r2SCAN+U gives monoclinic SrCr(PO₄)₂ (space group C2/m, No. 12) a formation enthalpy of -2.67 eV/atom. r²SCAN predicts that orthorhombic Al₅O₃N₃ (space group Pmm2, No. 25) has a formation enthalpy of -2.28 eV/atom. r²SCAN predicts that rhombohedral Li₄Y₃BiSe₈ (space group R3̄m, No. 166) has a formation enthalpy of -1.67 eV/atom. r2SCAN+U gives monoclinic Sr₃Sn₂MoO₉ (space group C2/m, No. 12) a formation enthalpy of -2.55 eV/atom. r²SCAN gives monoclinic ordered Sn₀.₅Si₀.₅F₃ (space group C2/c, No. 15) a formation enthalpy of -3.04 eV/atom. r2SCAN+rVV10 gives Ca2Bi2Se5 (space group P-3m1) a formation enthalpy of -1.27 eV/atom. r2SCAN+rVV10 predicts that rhombohedral InSnTe (space group R3̄m, No. 166) has a formation enthalpy of -0.28 eV/atom. r²SCAN predicts that Ruddlesden–Popper Li₂SrTa₂O₇ (space group I4/mmm, No. 139) has a formation enthalpy of -3.05 eV/atom.